Calculations on a Mg3Pt3Au2Be(11-20) slab [P-62m] with r2SCAN yield a specific surface energy of 1.4 J/m2. Calculations on NaDyMgSe3 [P21/c] with HSE06 (remark: 4f levels left out) yield a calculated Eg^dir of 2.90 eV and a calculated band gap including spin-orbit coupling of 2.64 eV. With r2SCAN, we obtain for Mn32Co31 [Im-3m] a maximum on-site magnetic moment of 3.17 μB, a volume magnetization μ0M of 2.04 T, a magnitude of the spin polarization at the Fermi level of 75 % and an energy advantage of parallel spin alignment over the best alternative arrangement of 39 meV per magnetic atom. Calculations on Rh2Ge3Te3 [Cc] with r2SCAN+rVV10 yield a formation enthalpy of -0.3 eV/atom.